| formula | case | method | remark | Hf 4f7/2 XPS peak position on a binding-energy scale zeroed at the adsorbate-free surface's vacuum level and calibrated with one measured line [eV] |
|---|---|---|---|---|
| monoclinic HfO₂(1̄11) hydroxylated to 2.3 bridged and 2.3 terminal OH groups/nm² | surface Hf atom (bonded to 6 O, and to Cl of the adsorbate; 1.7 Å below the adsorbate-free surface's top heavy atom) beside the adsorbed product of the step O-H* + O-HfCl3* → (O)2HfCl2* + HCl (earlier: HfCl4 binds at O-H and loses Cl as HCl), surface coverage 0.76 nm⁻² | PBEsol ΔSCF on r2SCAN+rVV10 geometries | its lab check passed, but had no case like this; its calibration, in a metal, may not carry over; the product may have lower forms; less sure for a transition metal in a compound | 21.30 |
| SiO₂(101) (α-cristobalite, single SiOH: 4.9 nm⁻²) | Hf atom (in C12H30HfN3; bonded to 3 N, and to 2 O of the surface) of the adsorbed product of the step O-H* + Hf(NEt2)4 → O-Hf(NEt2)3* + HNEt2, surface coverage 0.61 nm⁻² | HSE06 ΔSCF on r2SCAN+rVV10 geometries | its lab check passed, but had no case like this; its calibration, in a metal, may not carry over; the product may have lower forms; less sure for a transition metal in a compound | 20.88 |
| hydroxylated monoclinic ZrO2(-111), with 4.5 bridging OH per nm² | Hf atom (in C7H11HfN; bonded to N and 5 C, and to 2 O of the surface) of the adsorbed product of the step O-H* + O-Hf(C5H5)(NMe2)2* → (O)2Hf(C5H5)(NMe2)* + HNMe2 (earlier: HfCp(NMe2)3 binds at O-H and loses NMe2 as HNMe2), coverage 0.75 per nm² | HSE06 ΔSCF on r2SCAN+rVV10 geometries | its lab check passed, but had no case like this; its calibration, in a metal, may not carry over; the product may have lower forms; less sure for a transition metal in a compound | 20.45 |
| β-Si3N4(0001) with 6.0 NH2 and 6.0 NH per nm² | Hf atom (in Cl4H5HfN3Ta; bonded to 3 N, and to 4 N of the surface) of the adsorbed product of the step Hf-N-H* + TaCl5 → Hf-N-TaCl4* + HCl (earlier: HfCl4 binds at N-H and loses Cl as HCl, then NH3 replaces the grafted group's Cl with NH2, releasing HCl (three times)), coverage 0.67 per nm² | HSE06 ΔSCF on r2SCAN+rVV10 geometries | its lab check passed, but had no case like this; its calibration, in a metal, may not carry over; the product may have lower forms; less sure for a transition metal in a compound | 19.35 |
| Cl–Si(100)(2×1) with one Si–Cl bond per dimer atom | Hf atom (in C4H12HfO4; bonded to 4 O, and to 2 Cl of the surface) of reacted Hf(OMe)4 (turned into C4H12Cl2HfO4 (with Cl2 from the slab, on Si)), surface coverage 0.85 nm⁻² | PBEsol ΔSCF on r2SCAN+rVV10 geometries | its lab check passed, but had no case like this; its calibration, in a metal, may not carry over; other products may be lower; less sure for a transition metal in a compound | 21.44 |